Relaxed structures from a DFT study of a free-standing 2.97 nm thick (111) film of OsSi (Pm-3m); 35 atomic layers, both faces Si-terminated

They can include metastable forms, forms that only their symmetry keeps from distorting, and reference structures, such as a clean host or a free molecule. Many lattices were held, and may come from another functional.

A film (17 Os and 18 Si atoms), relaxed in PBEsol:
35
Lattice="4.1573 0 0 2.0786 3.6003 0 0 0 43.9" pbc="T T F"
Si 4.157 2.4 7.603
Os 0 0 8.455
Si 2.079 1.2 9.041
Os 4.157 2.4 10.119
Si 0 0 10.891
Os 2.079 1.2 11.791
Si 4.157 2.4 12.614
Os 0 0 13.485
Si 2.079 1.2 14.29
Os 4.157 2.4 15.174
Si 0 0 16.001
Os 2.079 1.2 16.865
Si 4.157 2.4 17.701
Os 0 0 18.56
Si 2.079 1.2 19.401
Os 4.157 2.4 20.254
Si 0 0 21.101
Os 2.079 1.2 21.95
Si 4.157 2.4 22.799
Os 0 0 23.646
Si 2.079 1.2 24.499
Os 4.157 2.4 25.34
Si 0 0 26.199
Os 2.079 1.2 27.035
Si 4.157 2.4 27.899
Os 0 0 28.726
Si 2.079 1.2 29.61
Os 4.157 2.4 30.415
Si 0 0 31.286
Os 2.079 1.2 32.109
Si 4.157 2.4 33.009
Os 0 0 33.781
Si 2.079 1.2 34.859
Os 4.157 2.4 35.445
Si 0 0 36.297

A film (17 Os and 18 Si atoms), relaxed in r2SCAN:
35
Lattice="4.1573 0 0 2.0786 3.6003 0 0 0 43.9" pbc="T T F"
Si 4.157 2.4 7.598
Os 0 0 8.446
Si 2.079 1.2 9.033
Os 4.157 2.4 10.119
Si 0 0 10.884
Os 2.079 1.2 11.797
Si 4.157 2.4 12.614
Os 0 0 13.491
Si 2.079 1.2 14.292
Os 4.157 2.4 15.181
Si 0 0 16.002
Os 2.079 1.2 16.874
Si 4.157 2.4 17.702
Os 0 0 18.567
Si 2.079 1.2 19.401
Os 4.157 2.4 20.259
Si 0 0 21.101
Os 2.079 1.2 21.95
Si 4.157 2.4 22.799
Os 0 0 23.641
Si 2.079 1.2 24.499
Os 4.157 2.4 25.333
Si 0 0 26.198
Os 2.079 1.2 27.026
Si 4.157 2.4 27.898
Os 0 0 28.719
Si 2.079 1.2 29.608
Os 4.157 2.4 30.409
Si 0 0 31.286
Os 2.079 1.2 32.103
Si 4.157 2.4 33.016
Os 0 0 33.781
Si 2.079 1.2 34.867
Os 4.157 2.4 35.454
Si 0 0 36.302
